Calculations on an O vacancy with added 2 H near the interface of amorphous SiO2 on amorphous InGaZnO4 (2.2 Å into the amorphous InGaZnO4 from interface 2) with DFT (r2SCAN) (remark: one site in one model; one charge is only metastable; the glass itself may hold the carrier; the passivant doesn't stay bonded at the defect; a nearby site is lower; a lower state of another sort isn't counted; includes a wider rearrangement of the stack; an unsure charge correction; the same calculation in HSE06 missed its lab check) yield a transition level above valence band of amorphous InGaZnO4 (+4/+2) of 1.91 eV.